{"compound": "CoNi2", "space_group": "P-3m1", "system": "(0001) surface, 18.0 Å film", "method": "DFT (LDA)", "average DOS within approximately ±0.2 eV of the Fermi level [states/eV per atom]": 1.221, "electron spin polarization in an energy window around EF [%]": -73.01, "max. atomic spin moment ms [μ_B]": 1.596}
{"compound": "SrAl₂Si₂", "space_group": "P3̄m1, No. 164", "system": "Zn_Al, 1 in 12", "method": "PET-OMat-S (machine-learned potential)", "substitutional energy [eV]": 0.37}